Computed values

Within optB88-vdW//rev-vdW-DF2, the reaction CHC* → C2* + H* on Si-terminated MnP-type RhSi(011) (axes b < a < c) (remark: not checked against measurements) is found to have a surface reaction energy ΔE, each adsorbate in its own cell of 0.81 eV.
Within HSE06-D3(BJ)//r²SCAN+rVV10, the reaction O-H* + MoOCl4 → O-MoOCl3* + HCl at a full inhibitor layer of aniline (bound by aniline + OH* → C6H6N* + H2O; 4.5 per nm²) on a-Al$_2$O$_3$ with an OH site density of 7.2 sites/nm² (lateral cell area: 1.11 nm²) (remark: not checked against measurements; one patch of a glass that a learned potential made; the slab has a lower form) is found to have a ΔE$_{rxn}$ (separated reactants → separated products) of 1.65 eV.
Within RPBE//rev-vdW-DF2, the fragmentation of surface-bound Mo((CH$_3$)$_3$CN)(NH) into Mo(NH) and (CH$_3$)$_3$CN adsorbates on Mo/N-terminated beta-Mo$_2$N(001) (remark: this method puts whole depositions too far uphill; the program warned about an electronic state) is found to have a surface reaction energy ΔE, each adsorbate in its own cell of 1.37 eV.
Within r²SCAN+rVV10//rev-vdW-DF2, CH$_2$OH(ads) → CHOH(ads) + H(ads) on ε-TaN(10-11) (N termination) (remark: not checked against measurements) is found to have a surface reaction energy ΔE, each adsorbate in its own cell of -0.55 eV.
the reaction CF3CO* → CCF3* + O* on Ir(111) was studied in optB88-vdW//rev-vdW-DF2 (remark: not checked against measurements), where its surface reaction energy ΔE, each adsorbate in its own cell equals -0.38 eV.
Within RPBE//r²SCAN+rVV10, the reaction O-SiH(NMe2)2* + NH2 → O-SiH(NMe2)(NMeCH2)* + NH3 (hydrogen abstraction by a radical; following O-H* + SiH(NMe2)3 → O-SiH(NMe2)2* + HNMe2; the grafted Si is bonded to one O of the surface) on α-cristobalite SiO2(101) with 4.9 single silanols per nm² (1.63 nm² cell) (remark: not checked against measurements) is found to have a ΔE$_{rxn}$ (separated reactants → separated products) of -0.75 eV, a reaction energy ΔE$_r$ before product desorption, referenced to the separated reactants of -0.75 eV and a desorption energy E$_{des}$ of the gaseous product of 0.00 eV.
Within rev-vdW-DF2, cleavage of hydrogen from surface-bound HCHO, with HCO and H both staying adsorbed, on C54-TiSi$_2$(111) terminated by silicon (remark: not checked against measurements) is found to have a surface reaction energy ΔE, each adsorbate in its own cell of 0.25 eV.
The reaction GeCl4 → GeCl3* + Cl* on clean p(2×2)-reconstructed Si$_{0.5}$Ge$_{0.5}$(100) surface with asymmetric dimers (lateral cell area: 1.22 nm²) was studied in HSE06-D3(BJ)//r²SCAN+rVV10 (remark: not checked against measurements; one random arrangement of the alloy), where its reaction energy with the products still adsorbed and the surface annealed, referenced to the separated reactants equals -3.26 eV.
The reaction CoCp(CO)2 → Co(C5H5)(CO)* + CO* (CoCp(CO)2 = dicarbonyl(cyclopentadienyl)cobalt) at a full inhibitor layer of (dimethylamino)trimethylsilane (bound by SiMe3(NMe2) → SiC5H14N* + ½ H2; 1.9 per nm²), less one molecule per cell, on bare ruthenium(0001) (lateral cell area: 1.57 nm²) was studied in rev-vdW-DF2//r²SCAN+rVV10 (remark: not checked against measurements; its electronic state is in doubt), where its reaction energy with the products still adsorbed, referenced to the separated reactants equals -3.03 eV.
Within optB88-vdW//rev-vdW-DF2, the elementary step *Ti(NH$_2$)F$_3$ → *Ti(HF)(NH)F$_2$ on the N/Ti-terminated (100) surface of TiN (remark: this method puts whole depositions too far uphill) is found to have a surface reaction energy ΔE, each adsorbate in its own cell of 2.53 eV.
Within RPBE//rev-vdW-DF2, splitting of chemisorbed SiHF into adsorbed SiF and a hydrogen adatom on Si-terminated NbSi$_2$(10-12) (remark: not checked against measurements; the surface itself rearranges) is found to have a surface reaction energy ΔE, each adsorbate in its own cell of -0.45 eV.
Within r²SCAN+rVV10//rev-vdW-DF2, SiH$_2$Br$_2$* → SiH$_2$Br* + Br* on the Si-terminated tetragonal WSi$_2$(112) surface (remark: not checked against measurements) is found to have a surface reaction energy ΔE, each adsorbate in its own cell of -1.50 eV.
the reaction CHCHCHCHCHCHCHCH* + O* → CHCHCHCHCHCHCCH* + OH* on the Cu(111) surface was studied in rev-vdW-DF2 (remark: not checked against measurements), where its surface reaction energy ΔE, each adsorbate in its own cell equals 0.00 eV.
The reaction PH3(g) → PH2* + H* (dissociative adsorption) at the two atoms of one dimer (bare Si and bare Si) on adsorbate-free Si(001)-2×1 with one Sb atom on the nearest crystallographically similar top site not bonded to the site (2.36 nm² slab cell) was studied in rev-vdW-DF2//r²SCAN+rVV10 (remark: not checked against measurements), where its reaction energy ΔE, separated reactants → product equals -2.19 eV.
The reaction Mo(CO)6 → Mo(CO)5* + CO at a full inhibitor layer of CF3COOH (bound by CF3COOH + NH2* → C2O2F3* + NH3; 3.4 per nm²) on amorphous Si3N4 with 4.3 NH2 and 4.3 NH per nm² (1.16 nm² cell) was studied in HSE06-D3(BJ)//r²SCAN+rVV10 (remark: not checked against measurements; its edge-sharing tetrahedra may be unusually reactive; one patch of a glass that a learned potential made; the slab has a lower form), where its reaction energy with the products still adsorbed, referenced to the separated reactants equals 1.20 eV and its ΔE$_{rxn}$ (separated reactants → separated products) equals 1.31 eV.
The etch step (*AsF)(*F)GaF2 → the surface without it + GaF3(g) (GaF3 leaving; once the site has reacted with 3 F2) on clean (110) surface of GaAs (lateral cell area of 1.35 nm²) was studied in HSE06-D3(BJ)//r²SCAN+rVV10 (remark: not checked against measurements), where its reaction energy with the separated products as the final state equals 1.51 eV.